Within BEEF-vdW, the neutral nickel vacancy (VNi) (12-fold site) in Ni12P5 [P-1, triclinic] (P-rich case, periodic cell with 34 atoms) (remark: doubtful: it includes the strain energy of another functional's geometry) is found to have an E_form of -0.17 eV.

Within r2SCAN+rVV10, a neutral oxygen interstitial defect (O_i) in PtPd14Cu [Amm2, orthorhombic] (48-atom cell, chemical potentials of the pure elements) is found to have an E_form of 0.79 eV.

Within rVV10, the neutral selenium vacancy (VSe) (site 3 of 5) in HfSn3S3Se5 [P3m1, trigonal] (36-atom cell, chemical potentials of the pure elements) is found to have an E_form of 0.89 eV.

Within PET-OMat-S+D3(BJ) (machine-learned potential), a neutral S vacancy (site 1 of 5) in Hf4S5Se3 [P3m1] (36-atom cell, from the pure elements) is found to have an E_form of 3.92 eV.